* BHN(CH3)2* → BN(CH3)2* + H* on Mo(110): optB88-vdW//rev-vdW-DF2 (remark: not checked against measurements) reaction energy with each species adsorbed separately -0.04 eV
* the reaction Rh(Me-amd)(CO)* → Rh(CO)* + Me-amd* on Al/Rh-terminated RhAl(110), Me-amd: N,N'-dimethylacetamidinate: RPBE//rev-vdW-DF2 (remark: this method puts whole depositions too far uphill) reaction energy with each species adsorbed separately 0.03 eV
* amorphous SiBCN with 8 at.% H (Si28B24N54C8H10 model), reaction B-C + H2 → B-H + H-C of one molecule with one B-C bond, averaged over 3 representative bonds: r2SCAN on r2SCAN+rVV10 geometries (remark: the same calculation in r2SCAN+rVV10 missed its lab check on reaction energies; the glass is a bond-switching model; this glass's gap and easiest reactions may be those of defects) energy change on reaction, starting from the free gas and the gas-free glass (negative when favoured) 0.54 eV
* reaction TiBr4* + SiH3* → TiBr3* + SiH3Br* on Si-terminated C49-TiSi2(021) (axes a < c < b): RPBE//rev-vdW-DF2 (remark: this method puts whole depositions too far uphill; the surface itself rearranges) reaction energy with each species adsorbed separately 0.67 eV
* CH3I* → CH3* + I* on Al/Co-terminated CoAl(110): r2SCAN+rVV10//rev-vdW-DF2 (remark: not checked against measurements; the slab's lower magnetic state isn't used) reaction energy with each species adsorbed separately -1.85 eV
* the reaction Ru(dmbd)(CO)3* + O* → Ru(dmbd)(CO)2* + CO2* on Ru(0001), dmbd: 2,3-dimethylbutadiene: r2SCAN+rVV10//rev-vdW-DF2 (remark: this method puts whole depositions too far uphill; a ligand is bound by another atom than usual) reaction energy with each species adsorbed separately 1.01 eV
* otherwise H-covered Ge0.875Sn0.125(001)-2×1, strained to the lattice of Ge (−1.9%), reaction Cl* + H* → HCl(g) (recombinative desorption) at neighbouring atoms of two dimers in one row (Ge-Cl and Ge-H), 2.56 nm² cell: rev-vdW-DF2//r2SCAN+rVV10 (remark: not checked against measurements; one random arrangement of the alloy) energy of reaction to the separated products 1.72 eV, reaction energy, final state = products on the surface before desorption 1.63 eV, E_des of the gaseous product 0.09 eV
* clean W(110) surface, reaction EtSH → SEt* + H* (by S-H scission; EtSH = ethanethiol), 1.13 nm² periodic slab model: optB88-vdW//r2SCAN+rVV10 (remark: not checked against measurements) energy change of reaction from isolated reactants to adsorbed products -3.18 eV
* the reaction CCHCHC(C)O* → CCHCHCO* + C* on Ir(211): RPBE//rev-vdW-DF2 (remark: not checked against measurements) reaction energy with each species adsorbed separately -0.63 eV
* dissociation of SiI2OC(CH3)(CHC(CH3)(O))* into acac* and SiI2* on Si-terminated IrSi(011) (b < a < c setting), acac: acetylacetonate: r2SCAN+rVV10//rev-vdW-DF2 (remark: not checked against measurements) reaction energy with each species adsorbed separately -0.10 eV
* amorphous SiO2 with a methylated surface, used as a model of SiOCH, having 2.8 Si-CH3 and 1.4 OH per square nanometer, reaction MoOF4 → MoOF3* + F* (opening one of the surface's Si-O bonds), 1.45 nm² periodic slab model: HSE06-D3(BJ)//r2SCAN+rVV10 (remark: not checked against measurements; one patch of a glass that a learned potential made; the slab may have a lower form) energy change of reaction from isolated reactants to adsorbed products -0.08 eV
* Br-covered Al(111) (3.6 Br atoms per nm² on the terrace), etch step *AlBr + *Br → AlBr2(g) (the Al is an adatom, and takes Br from the terrace), in-plane supercell area: 1.10 nm2: rev-vdW-DF2//r2SCAN+rVV10 (remark: not checked against measurements; another form of the site takes a further ligand with no barrier; the open-shell product is less sure) E_rxn to the isolated products 1.88 eV
* the reaction Ti(C2H5)I3* + H* → TiI3* + C2H6* on Al-terminated Al3Ti(110): r2SCAN+rVV10//rev-vdW-DF2 (remark: this method puts whole depositions too far uphill; may include the slab's own magnetism) reaction energy with each species adsorbed separately -0.44 eV
* SiI3CH3* → CH3* + SiI3* on Si-terminated tetragonal MoSi2(112): optB88-vdW//rev-vdW-DF2 (remark: not checked against measurements) reaction energy with each species adsorbed separately -1.24 eV
* the reaction SiH2N(C(CH3)(NCH3))(CH3)* → SiHN(C(CH3)(NCH3))(CH3)* + H* on Si-terminated CoSi2(111): rev-vdW-DF2 (remark: not checked against measurements) reaction energy with each species adsorbed separately 0.00 eV
* clean Si(001)-(2×1) apart from the reaction site, reaction SiHCl2* → SiHCl* + Cl* (decomposition of an adsorbed fragment; the group's Cl moves to a surface Si atom that is three or more bonds from its site, and its Si atom bonds to a surface Si atom that is two bonds from its site) at the two atoms of one dimer (Si-SiHCl2 and Si-H), 2.36 nm² simulation cell: HSE06-D3(BJ)//r2SCAN+rVV10 (remark: not checked against measurements; a state with two lone dangling bonds may have a lower, spin-polarized form) reaction energy, E(products) − E(reactants) -0.59 eV
* bare Cu(111), reaction HBpin → C6H12BO2* + H* (by C-H scission; HBpin = pinacolborane), 0.88 nm² cell: optB88-vdW//r2SCAN+rVV10 (remark: not checked against measurements) energy change of reaction from isolated reactants to adsorbed products 0.33 eV
* the reaction CH2CH* + O* → C2H2* + OH* on Rh(211): RPBE//rev-vdW-DF2 (remark: not checked against measurements) reaction energy with each species adsorbed separately -0.25 eV
* bare TiN(100), reaction Mo(cht)(CO)3 → MoC10H8O3* (in which its C bonds to the surface's N; Mo(cht)(CO)3 = tricarbonyl(cycloheptatriene)molybdenum), 1.16 nm² cell: optB88-vdW//r2SCAN+rVV10 (remark: not checked against measurements) energy change of reaction from isolated reactants to adsorbed products -1.35 eV
* reaction Ti(CH3CH(CH3)O)* → Ti* + CH3CH(CH3)O* on Al-terminated γ-TiAl(110): optB88-vdW//rev-vdW-DF2 (remark: this method puts whole depositions too far uphill) reaction energy with each species adsorbed separately 0.63 eV
* bare monoclinic ZrO2(-111), ligand transfer O* + Hhfac → O-H* + hfac*, which hands hfac to a top Zr atom (originally bonded to 6 O), 1.33 nm² cell: ωB97M-V//r2SCAN+rVV10 (remark: not checked against measurements) ΔE_rxn (separated reactants → product) -2.64 eV, reaction energy (from the separated reactants to the product, in the surface's lowest form found) -3.20 eV
* HfSiO4 (amorphous), reaction Hf-O + H2 → Hf-H + H-O of one molecule with one Hf-O bond, one typical bond, r = 2.06 Å, θ(Hf–O–Hf) = 111°/115° to it, nearest neighbors of attacked Hf: 6 O, of leaving O: 3 Hf: rev-vdW-DF2 on r2SCAN+rVV10 geometries (remark: the same calculation in r2SCAN+rVV10 missed its lab check on reaction energies; a learned potential made the glass; other bonds change too; the search is unsure in glasses with a metal; the attacked bond doesn't fully break) energy change on reaction, starting from the free gas and the gas-free glass (negative when favoured) 1.28 eV
* Mo(NH2)Cl2* dissociation to MoCl2* + NH2* on β-Mo2N(001) (Mo/N termination): optB88-vdW//rev-vdW-DF2 (remark: this method puts whole depositions too far uphill) reaction energy with each species adsorbed separately 0.16 eV
* Hf(NH2)I* → Hf(HI)(NH)* on Hf/N-terminated HfN(100): r2SCAN+rVV10//rev-vdW-DF2 (remark: this method puts whole depositions too far uphill; the program warned about an electronic state) reaction energy with each species adsorbed separately 2.41 eV